{"compound": "rhombohedral HfZrCS", "space_group": "R3m, #160", "method": "mBEEF", "DOS within ~0.2 eV of EF [states/eV per atom]": 0.097}
{"compound": "Y6Ga2Al", "space_group": "P-62m", "system": "neutral Al-on-Y antisite (11-fold site), 27-atom cell, from the pure elements", "method": "AM05", "remark": "doubtful: it includes the strain energy of another functional's geometry", "E_f [eV]": 0.76}
{"compound": "MgMo3S4", "space_group": "P-1", "method": "evGW0@PBEsol", "calculated largest gap near EF [eV]": 1.615, "calculated energy separation between the highest filled and lowest empty states [eV]": 1.615}
{"compound": "orthorhombic intermetallic PdAu₃In(110) surface", "space_group": "Cmcm, #63", "system": "8.0 Å thick layer", "method": "HSE06", "remark": "doubtful: it includes the strain energy of another functional's geometry", "specific surface energy [J m-2]": 1.17}
{"compound": "NbWS₃Se", "system": "substitutional Bi impurity at the Se site in a sheet, 1 out of 6", "method": "LDA", "remark": "doubtful", "vacuum work function [eV]": 6.00}
{"compound": "monoclinic ruthenium monophosphide", "space_group": "C2/m, #12", "method": "HSE06", "calculated band gap Eg [eV]": 0.00}
{"compound": "tetragonal intermetallic MgTaNi₂", "space_group": "P4/mmm, #123", "method": "HSE06", "calculated band gap Eg [eV]": 0.00}
{"compound": "Ti2Se3", "space_group": "R-3c", "system": "(10-11) surface, 5.2 Å film", "method": "HSE06", "remark": "doubtful: it includes the strain energy of another functional's geometry", "specific surface energy [J m-2]": 0.43}
{"compound": "tetragonal LaZr₂NbO₈ (lanthanum zirconium niobium oxide)", "space_group": "I4̄, #82", "system": "neutral Nb-on-Zr antisite defect (4-fold site), supercell of 24 atoms", "method": "PBEsol", "net μ_spin per cell [μ_B]": 1, "largest local magnetic moment (spin contribution) [μ_B]": 0.277}
{"compound": "tetragonal Pb₄CdS₃Se₂", "space_group": "I4mm, #107", "method": "PET-MAD-S 1.6 (machine-learned potential)", "average volume per atom [Å3/atom]": 26.7}
{"compound": "SrMg2Sn4", "space_group": "P-1", "system": "neutral Mg vacancy, 28-atom cell, from the pure elements", "method": "BLYP", "remark": "doubtful: it includes the strain energy of another functional's geometry", "E_f [eV]": 0.11}
{"compound": "trigonal HfSnS₄ (hafnium tin sulfide)", "space_group": "P3̄m1, #164", "method": "HSE06+D3(BJ)", "calculated largest gap near EF [eV]": 1.958, "calculated energy separation between the highest filled and lowest empty states [eV]": 1.958}